With PET-MAD-S 1.6 (machine-learned potential), we obtain for TaNbVN3 (P-6m2) (P-6m2 order with 0% unlike pairs) an E − E(P3m1 ordering) of 11.28 meV per atom.
Calculations on VTaNbC3 (P-3m1) (P-3m1 order with 0% unlike pairs) with WC (remark: doubtful: it includes the strain energy of another functional's geometry) yield an E − E(P3m1 ordering) of 7.885 meV per atom.
Calculations on ordered Ga0.5In0.5N (Cm) with DFT (LDA) yield an E − E(P3m1 ordering) of -19.56 meV per atom.
Calculations on ordered Hf0.5Zr0.5N (P-3m1) (P-3m1-ordered, unlike-pair fraction 25%) with WC (remark: doubtful: it includes the strain energy of another functional's geometry) yield an E − E(P3m1 ordering) of 0.644 meV per atom.
Calculations on ordered WS1.5Se0.5 (P-6m2) (P-6m2-ordered, unlike-pair fraction 15%) with PBE+D3(BJ) yield an E − E(P3m1 ordering) of 2.023 meV per atom.